Calculated properties

Formula  System  Functional  Length of the new tungsten–nitrogen bond in the reaction product [Å]  Length of the new hydrogen–oxygen bond in the reaction product [Å]
(101)-oriented alpha-cristobalite SiO2 with a silanol number of 4.9 OH/nm2 (all single silanols)  reaction O-WF5* + MeNH2 → O-WF4(NHMe)* + HF (co-reactant's ligand exchange; following O-H* + WF6 → O-WF5* + HF; the grafted W is bonded to one O of the surface), lateral cell size 1.63 nm²  r2SCAN+rVV10  1.92  0.97